Simulation summary

Q: What does r²SCAN give for the (010) surface plane of monoclinic Sb4Te5Se [Cm, #8] (4.2 Å thick layer) (remark: doubtful: it includes the strain energy of another functional's geometry)?
A: The γ_surf is 0.1 J m-2.

Task: estimate the r²SCAN result for the (100) surface plane of orthorhombic ZrTaIr2Si2 [Pmn21, #31] (5.8 Å thick layer) (remark: doubtful: it includes the strain energy of another functional's geometry).
Answer: γ_surf 2.8 J m-2

When TiC (Fm-3m) is measured, the mean surface energy is 1.19 J/m² (face).
Task: estimate the MEAM (force field) result for the (110) surface plane of rock-salt titanium(IV) carbide [Fm-3m, #225] (6.1 Å thick layer).
Answer: γ_surf 3.3 J m-2

Q: What does GGA-PBE give for the (010) surface of ZrTiO4 [Pc] (10.0 Å film)?
A: The γ_surf is 1.2 J m-2.

In experiments on SiC (hexagonal, P63mc), the mean surface energy is 3 J/m².
Task: estimate the LDA result for the (001) surface of rock-salt SiC [Fm-3m] (4.1 Å film).
Answer: γ_surf 1.8 J m-2

Q: What does r²SCAN give for the (100) surface plane of monoclinic KAgSb2S4 [C2, #5] (17.1 Å thick layer)?
A: The γ_surf is 0.1 J m-2.

Q: What does GGA-PBE give for the (001) surface plane of orthorhombic BaSiN2 [Cmce, #64] (11.3 Å thick layer)?
A: The γ_surf is 1.3 J m-2.

Task: estimate the r²SCAN result for the (0001) surface plane of trigonal AuAg2 [P-3m1, #164] (21.7 Å thick layer) (remark: doubtful: it includes the strain energy of another functional's geometry).
Answer: γ_surf 1.0 J m-2